Computed values

## α-rhodium(III) oxide, with r2SCAN cell and atomic positions
PBE0 results
calculated band gap: 3.31 eV
measured: band gap 1.4 eV (I)